* MoNiP in P-62m: MACE-MPA-0 (machine-learned potential) enthalpy of formation -0.59 eV per atom
* In$_{2}$Rh$_{3}$S$_{2}$ shandite: MS2 enthalpy of formation -0.54 eV per atom
* Mg2PdBi in P4/mmm: PBEsol enthalpy of formation -0.41 eV per atom
* CdSe$_{5}$Sn$_{5}$Te in #8: BEEF-vdW (remark: doubtful: it includes the strain energy of another functional's geometry) enthalpy of formation -0.42 eV per atom
* WGaSe4 in C2/m: PET-OMat-S+D3(BJ) (machine-learned potential) enthalpy of formation -0.31 eV per atom
* As$_{2}$Ni$_{4}$Sb$_{2}$Zr$_{3}$ in #121: SevenNet-0 (machine-learned potential) enthalpy of formation -0.64 eV per atom
* CrMn2Co in P4/mmm: optPBE-vdW (remark: doubtful: it includes the strain energy of another functional's geometry) enthalpy of formation -0.01 eV per atom
* NNbTa in #8: r2SCAN enthalpy of formation -1.07 eV per atom